We ran HSE06@PBE on a free-standing 2D crystal of WTe2 (2L, θ = 180°, Te-over-hollow registry) (remark: doubtful: the step to a band edge, which was taken from another method's bands, may not hold here) and found that its E_vac − E_CBM is 3.23 eV.

When a free-standing 2D crystal of GaInSe2 (bilayer, one layer rotated by 180°, Se directly above In) is calculated with PBE+D3(BJ) (remark: doubtful), the E_vac − E_CBM is 4.72 eV.

We ran DFT-r2SCAN on a free-standing 2D crystal of Zn2PBr (2L, parallel orientation, Br eclipsing Br) (remark: doubtful) and found that its E_vac − E_CBM is 4.04 eV.

When a free-standing 2D crystal of Bi2S3 (2L, parallel orientation, S eclipsing S) is calculated with r2SCAN+D3(BJ), the E_vac − E_CBM is 5.20 eV.

We ran DFT (LDA) on a free-standing 2D crystal of SnSe2 (untwisted bilayer, Se over a subsurface Se site of the other layer) and found that its E_vac − E_CBM is 5.52 eV.

When a free-standing 2D crystal of NiBr2 is calculated with rSCAN, the E_vac − E_CBM is 4.86 eV.

When a free-standing 2D crystal of CdCl2 (bilayer, one layer rotated by 180°, Cl directly above Cd) is calculated with MS2, the E_vac − E_CBM is 3.99 eV.

When a free-standing 2D crystal of MoS2 (bilayer, one layer rotated by 180°, S directly above S) is calculated with PBE+D3(BJ), the E_vac − E_CBM is 4.15 eV.

When a free-standing 2D crystal of SnS2 (2L, parallel orientation, S eclipsing S) is calculated with r2SCAN+rVV10, the E_vac − E_CBM is 5.27 eV.

When a free-standing 2D crystal of Sb2Se3 (bilayer, one layer rotated by 180°, Se over deeper-lying Se) is calculated with PBE+D3(BJ), the E_vac − E_CBM is 4.84 eV.

We ran PBE+D3 on a sheet of SnZnSe2 (two layers, parallel, Se over Zn) (remark: doubtful) and found that its E_vac − E_CBM is 5.56 eV.

When a free-standing 2D crystal of Bi2Te3 (bilayer, one layer rotated by 180°, Te directly above Te) is calculated with PBE+D3(BJ), the E_vac − E_CBM is 4.30 eV.

We ran PBE+D3(BJ) on a sheet of Sb2SeTe2 (two layers, parallel, Te over Te) (remark: doubtful) and found that its E_vac − E_CBM is 4.90 eV.

When a free-standing 2D crystal of GaS (2L, parallel orientation, S eclipsing S) is calculated with HSE06@PBE, the E_vac − E_CBM is 3.61 eV.

We ran DFT (LDA) on a free-standing 2D crystal of MoSe2 (2L, θ = 180°, Se-over-hollow registry) and found that its E_vac − E_CBM is 4.16 eV.

We ran RPBE+D3(BJ) on a free-standing 2D crystal of InTe (2L, parallel orientation, Te eclipsing Te) and found that its E_vac − E_CBM is 3.84 eV.

We ran PBE+D3 on a sheet of Bi2SeTe2 (two layers, turned 180°, Te over Te) and found that its E_vac − E_CBM is 4.47 eV.

When a free-standing 2D crystal of GaSe (parallel-stacked bilayer with Se in the hollow position) is calculated with PBE+D3(BJ), the E_vac − E_CBM is 3.96 eV.

We ran PBE+D3(BJ) on a sheet of WSSe (two layers, turned 180°, S over a hollow) (remark: doubtful) and found that its E_vac − E_CBM is 3.27 eV.

When a sheet of SiSSe (two layers, parallel, Se over S) is calculated with LDA+SOC (remark: doubtful), the E_vac − E_CBM is 5.87 eV.

When a free-standing 2D crystal of ZrS2 (bilayer, one layer rotated by 180°, S directly above S) is calculated with PBE+D3(BJ), the E_vac − E_CBM is 5.43 eV.

We ran PBE+D3(BJ) on a free-standing 2D crystal of PtSe2 (untwisted bilayer, Se over a subsurface Se site of the other layer) and found that its E_vac − E_CBM is 4.58 eV.

When a free-standing 2D crystal of PtO2 is calculated with vdW-DF-C09, the E_vac − E_CBM is 5.39 eV.

When a free-standing 2D crystal of Zn2PI (2L, parallel, top-layer I over bottom-layer P) is calculated with PBE+D3 (remark: doubtful), the E_vac − E_CBM is 3.68 eV.

We ran DFT (LDA) on a free-standing 2D crystal of ScSbTe3 (bilayer, one layer rotated by 180°, Te directly above Sb) (remark: doubtful) and found that its E_vac − E_CBM is 3.50 eV.

When a free-standing 2D crystal of Bi2PbTe4 (2L, parallel, top-layer Te over bottom-layer Bi) is calculated with DFT-HSE06, the E_vac − E_CBM is 4.30 eV.

We ran r2SCAN+D3(BJ) on a free-standing 2D crystal of Ga2TeSe (remark: doubtful) and found that its E_vac − E_CBM is 3.98 eV.

When a free-standing 2D crystal of BiSbSeTe2 is calculated with PBE+D3(BJ) (remark: doubtful), the E_vac − E_CBM is 4.33 eV.

When a free-standing 2D crystal of MoSeTe (bilayer, one layer rotated by 180°, Te directly above Mo) is calculated with PBE+SOC (remark: doubtful), the E_vac − E_CBM is 4.72 eV.

When a sheet of InS (two layers, turned 180°, S over S) is calculated with HSE06@PBE, the E_vac − E_CBM is 4.39 eV.

We ran DFT-HSE06 on a free-standing 2D crystal of WSeTe (bilayer, one layer rotated by 180°, Te directly above W) (remark: doubtful) and found that its E_vac − E_CBM is 4.44 eV.

We ran DFT-HSE06 on a free-standing 2D crystal of WSTe (bilayer, one layer rotated by 180°, S directly above Te) (remark: doubtful) and found that its E_vac − E_CBM is 2.89 eV.